Calculated properties

Sc5ZrC4 (C2/m), (131) surface by r2SCAN -> work function φ 3.4 eV